First-principles data

Task: estimate the r2SCAN result for the (100) surface of BaCa3Pd (I4mm) (11.4 Å film).
Answer: average nearest-neighbour interatomic distance 2.867 Å, film thickness (nucleus to nucleus) 9.550 Å and minimum nearest-neighbour distance 2.771 Å

Task: estimate the PBEsol result for a film with its surfaces parallel to the (010) planes of silver manganese fluoride (Ag3MnF7) (around 11 Å in thickness, indices relative to the ordered structure's axes, outermost Ag exchanged for Na).
Answer: average nearest-neighbour interatomic distance 1.941 Å, vertical height h between the lowest and highest atoms 10.67 Å and substituent–host NN distance in the slab 2.083 Å

Q: What does r2SCAN give for the (10-10) face of hexagonal nickel zinc germanide (Ni6Zn2Ge) (P-62m) (11.7 Å thick film)?
A: The average nearest-neighbour interatomic distance is 2.401 Å, the film thickness (nucleus to nucleus) is 9.916 Å and the minimum nearest-neighbour distance is 2.353 Å.

Task: estimate the r2SCAN result for the (1 0 0) face of orthorhombic platinum palladium boride (Pt2PdB) (Cmcm) (6.7 Å thick film).
Answer: average nearest-neighbour interatomic distance 2.177 Å, film thickness (nucleus to nucleus) 4.824 Å and minimum nearest-neighbour distance 2.005 Å

Task: estimate the PBEsol result for the (10-10) surface of Y6FeSn2 (P-62m) (20.9 Å film).
Answer: average nearest-neighbour interatomic distance 3.009 Å, film thickness (nucleus to nucleus) 19.06 Å and minimum nearest-neighbour distance 2.832 Å

Q: What does r2SCAN give for the (11-20) surface of VZrCN (R-3m) (7.7 Å film)?
A: The average nearest-neighbour interatomic distance is 2.040 Å, the film thickness (nucleus to nucleus) is 6.332 Å and the minimum nearest-neighbour distance is 1.897 Å.

Q: What does PBEsol give for the (0 1 0) face of monoclinic nickel cobalt selenide (NiCo2Se4) (C2/m) (8.9 Å thick film)?
A: The average nearest-neighbour interatomic distance is 2.278 Å, the film thickness (nucleus to nucleus) is 7.502 Å and the minimum nearest-neighbour distance is 2.190 Å.

Task: estimate the r2SCAN result for the (110) surface of Ag7Cu (P4/mmm) (8.1 Å film).
Answer: average nearest-neighbour interatomic distance 2.761 Å, film thickness (nucleus to nucleus) 6.106 Å and minimum nearest-neighbour distance 2.551 Å